With r²SCAN, we obtain for ordered ZrPdAgIn0.5Al0.5 (space group P-4m2, tetragonal) an absorption of a small sphere in water (400 to 700 nm) of 15 μm²/μm³ and an absorption of a small sphere in water (700 to 1350 nm) of 6.1 μm²/μm³.
With r²SCAN, we obtain for CuIr4B3 (space group Pmmm, orthorhombic) an absorption of a small sphere in water (400 to 700 nm) of 12 μm²/μm³ and an absorption of a small sphere in water (700 to 1350 nm) of 6.8 μm²/μm³.
With r²SCAN, we obtain for Sn6Pd4Sr (space group I-42m, tetragonal) an absorption of a small sphere in water (400 to 700 nm) of 16 μm²/μm³ and an absorption of a small sphere in water (700 to 1350 nm) of 4.7 μm²/μm³.
With r²SCAN, we obtain for IrYAsO (space group P4/nmm, tetragonal) an absorption of a small sphere in water (400 to 700 nm) of 11 μm²/μm³ and an absorption of a small sphere in water (700 to 1350 nm) of 7.7 μm²/μm³.